Computed values

DFT-r2SCAN predicts that orthorhombic Pca2_1 HfO2:Ce with Ce on 6.25% of cation sites and the dopants put into adjacent cation planes in turn, the planes normal to the polar phase's c axis (zero stress, Hf30Ce2O64 supercell, homogeneous polarization switching via the tetragonal phase) (remark: not checked against measurements) has a barrier height for polarization switching of 68.3 meV per formula unit, a ΔE between final and initial polarization states, E_final − E_initial, with dopants kept on their original sites of 0.0 meV per formula unit and a spontaneous polarization Ps (half the switched charge along c) of 49.6 μC/cm2.
rev-vdW-DF2 gives an ordered monolayer of the phosphonic acid C4H11O3P (R-PO(OH)2 → RPO3* + H2, R = butyl) on pristine (110) facet of W (1-molecule cell, 4.72 molecules/nm²) a N_gauche in the tails of 0 per cell, a mean count of surface attachment bonds of 3 per molecule and a bond length ⟨r(O_mol–W_surf)⟩ of 2.05 Å.
HSE06-D3(BJ)//r²SCAN+rVV10 with a ωB97M-V cluster correction predicts that the etch step (*C)3SiH + CF3(g) → (*C)3Si• + CHF3(g) (CF3• taking H) on 4H-SiC(0001), with one H on each top Si atom (0.98 nm² cell) (remark: r2SCAN+rVV10 missed its lab check on barriers; on the hexagonally stacked one of this polytype's two terraces; semilocal DFT tends to lower or remove radicals' barriers) has an activation barrier relative to the adsorbed reactants of 0.24 eV, an ETS (relative to separated reactants) of 0.09 eV, a ΔE‡_rev (adsorbed products → TS) of 0.87 eV and an overall reaction barrier, taken as the greatest climb from any state to a later one on the energy profile including desorption of 0.24 eV.
r²SCAN+rVV10 gives polar orthorhombic (Pca21) ZrO2 with Sc on 6.25% of the cation sites and compensating vacancies on 1.56% of the O sites ((001) film at 0% biaxial strain, one quasi-random Zr30Sc2O63 cell, single domain, axis 1 the long one and 3 along the polarization as counted from fluorite) (remark: not checked against measurements) an effective d33 of a film clamped by its substrate, along the film normal of -3.77 pm/V.
DFT-r2SCAN predicts that Hf0.5Zr0.5O2 (polar orthorhombic Pca2₁) doped with Gd on 12.5% of the cation sublattice and charge-balanced by vacancies on 3.12% of O sites (film orientation (111), biaxial strain 0%, alloy model: one Hf14Zr14Gd4O62 SQS, domain state: single, tensor axes: 1 = long axis, 3 = P direction from the fluorite reference) (remark: not checked against measurements) has a piezoelectric constant e33 of -0.58 C m⁻², a piezoelectric constant e31 of -0.39 C m⁻², a piezoelectric constant e32 of -1.05 C m⁻², a piezoelectric constant e15 of 0.15 C m⁻² and a piezoelectric constant e24 of 0.71 C m⁻².
r²SCAN with HSE06 band edges predicts that As incorporated on the N sublattice (As(N)) in ScAl7N8 [No. 8] (ordered-alloy cell, site 2a, Al coordination number 4, mean interatomic distance to these Al atoms 1.94 Å) (remark: a further charge may be stable; the carriers may be the host's own; a charge may not be stable) has a highest stable charge state of 6 e.
ωB97M-V//PBE0-D3(BJ) predicts that the gas-phase reaction Sb(NEt2)3 → SbH(NEt2)2 + EtN=CHMe (remark: not checked against measurements) has a HTS − H_reactants at 298 K, single step of 252.3 kJ mol⁻¹, a one-step activation free energy at 298 K and 1 bar of 254 kJ mol⁻¹, a one-step activation free energy at 500 K and 1 bar of 254 kJ mol⁻¹ and a one-step activation free energy at 700 K and 1 bar of 254 kJ mol⁻¹.
RPBE//rev-vdW-DF2 gives the reaction 3 NiSi(s) + Ni(PF3)4(g) → 2/3 Ni5P4(s) + 2/3 NiP2(s) + 3 SiF4(g) (remark: this method missed its lab check, putting depositions too far uphill) a reaction energy without zero-point or thermal corrections of -8.33 eV, a free energy change of the reaction at 200 °C, 1 bar of each gas of -9.56 eV, a free energy change of the reaction at 300 °C, 1 bar of each gas of -9.80 eV and a free energy change of the reaction at 400 °C, 1 bar of each gas of -10.02 eV.
rev-vdW-DF2 predicts that the formation of SiH3SiH2* and SiH3* from Si3H8* on the Ni/Si-terminated (111) facet of NiSi already carrying 2.6 Si adatoms per nm² (slab cell with a surface area of 1.16 nm²) (remark: DFT didn't follow the whole path) has a r‡(Si–Si), breaking bond of 2.62 Å, a magnitude of the imaginary vibrational wavenumber at the saddle point, slab kept rigid of 48 1/cm, a q_ads(TS), net Bader charge of -0.01 e and a ZPE(TS) − ZPE(reactant state) of -0.02 eV.
ωB97M-V//r²SCAN+rVV10 gives the reaction Ni* + NbF5(g) → [1 Nb in Ni's place, with 3 F adsorbed]* + NiF2(g) at a top Ni atom (originally bonded to 5 O) on (100)-oriented NiO with a clean surface (1.38 nm² slab cell) (remark: not checked against measurements) a reaction energy for the conversion step of 0.96 eV.
DFT-HSE06 predicts that the F-vacancy pair (F(O)–Vac(La)) in hexagonal La2O3 [No. 164] (most stable geometry for each charge state) (remark: the supercell may bias an open shell's anisotropy; not checked against measurements) has a ΔE_form at ε_vol = -1.5% (hydrostatic), q = -3, EF at VBM of 98 meV, a ΔE_form at ε_vol = +1.5% (hydrostatic), q = -3, EF at VBM of -128 meV, a strain-induced shift in formation energy under -2% in-plane biaxial strain on (001), q = -3, EF = E_VBM of 48 meV, a ΔE_form (-1% strain, uniaxial stress ∥ [100], q = -3, EF at VBM, most stable orientation) of -90 meV and a ΔE_form (+1% strain, uniaxial stress ∥ [100], q = -3, EF at VBM, most stable orientation) of -82 meV.
detailed balance with unit sticking on r²SCAN+rVV10//rev-vdW-DF2 gives CH3NH2* on Si-terminated NbSi2(10-12) (remark: the same calculation in rev-vdW-DF2 missed its lab check on binding energies; the surface itself rearranges) a log10 of the rate constant for desorption in s⁻¹ at 200 °C of 4.4, a log10 of the rate constant for desorption in s⁻¹ at 300 °C of 6.5 and a log10 of the rate constant for desorption in s⁻¹ at 400 °C of 8.0.
HSE06 on r²SCAN geometries gives an O atom (bonded to 2 In, 1 Ga and 1 Zn; to 2 In and 1 Ga without the defect; 2.05 Å from the defect) at an O vacancy holding one H (charge -1; as H on metal; the missing O was bonded to 1 In, 1 Ga and 1 Zn; nearest metals Zn at 1.5 Å, Ga at 2.0 Å, In at 2.8 Å, In at 3.2 Å and Ga at 3.3 Å) in a-InGaZnO4 model prepared by cooling at 270 K/ps (remark: such values missed their lab check; a learned potential made the glass; it may ionize in a larger cell; metals trap two of the electrons, and in HSE06 such forms are almost never as stable as charge +1) a ¹⁷O NMR quadrupolar coupling parameter C_Q of 3.22 MHz.
LAK on r²SCAN geometries gives a Zn atom (bonded to 3 O; to 4 O without the defect; 3.18 Å from the defect) at interstitial H (charge -1; as a hydroxyl; nearest metals Ga at 2.5 Å, Ga at 2.6 Å, Ga at 2.6 Å, Ga at 2.7 Å and Ga at 2.8 Å) in amorphous Ga-Zn oxide (Ga:Zn = 5:1) (remark: such values missed their lab check; a learned potential made the glass; metals trap two of the electrons, and in HSE06 such forms are almost never as stable as charge +1) a ⁶⁷Zn quadrupolar coupling constant C_Q of 45.9 MHz.
transition-state theory on rev-vdW-DF2//r²SCAN+rVV10 predicts that the reaction PH3(g) → PH2* + H* (dissociative adsorption) at the two atoms of one dimer (bare Si and bare Si) on clean Si(001)-(2×1) surface (in-plane supercell area 2.36 nm²) (remark: r2SCAN+rVV10 missed its lab check on barriers) has a log₁₀ of the first-order rate constant for reaction from the adsorbed state, in s⁻¹, at 1000 °C of 10.1.
RPBE//rev-vdW-DF2 predicts that the (111) surface of RuSi [Pm-3m] (outer planes as cut: Ru/Si/Ru/Si at depths of 0.0/0.8/1.7/2.5 Å) (remark: not checked against measurements) has a work function Φ of 4.29 eV.